| compound | space group | method | median phonon energy weighted by contribution to the resistivity at 77 K [meV] |
|---|---|---|---|
| antiperovskite Ni3InN | - | r2SCAN | 15 |
| ZrCu2Zn | Fm-3m | r2SCAN | 8.5 |
| Sc3Mg4Al | Immm | r2SCAN | 14 |
| ScCu2Si2 | I4/mmm | r2SCAN | 19 |
| HfPtAl | P-62m | r2SCAN | 12 |
| Sc3Mg3PdPt2 | P-62m | PBEsol with spin–orbit coupling | 6.2 |
| Nb2Cr3Al | R-3m | r2SCAN | 20 |
| W3Mo | Immm | PBEsol with spin–orbit coupling | 19 |
| RhPdGe2 | Pmc21 | r2SCAN | 9.1 |
| BaCuSn2 | Cmcm | r2SCAN | 8.5 |
| ε-hafnium dihydride | I4/mmm | r2SCAN | 10 |
| HfAg | P4/nmm | r2SCAN | 11 |
| Y2PSe | R-3m | r2SCAN | 17 |
| TmPtIn | P-62m | r2SCAN | 10 |
| LuPtIn | P-62m | r2SCAN | 9.8 |
| ThPd2Si2 | I4/mmm | PBEsol with spin–orbit coupling | 12 |